Computed values

formula  space group  case  functional  result
InGa2AlO6  Cm  +2% uniaxial strain along [001]  GGA-PBE  d$_{max}$ from Ga to its first coordination shell 1.927 Å; ⟨ε$_⊥$⟩ -0.689 %
tetragonal Mg$_2$HgZnO$_4$  P4mm, #99  -  MACE-MPA-0 (machine-learned potential)  lowest zone-center optical phonon frequency (negative if imaginary) 48.28 cm-1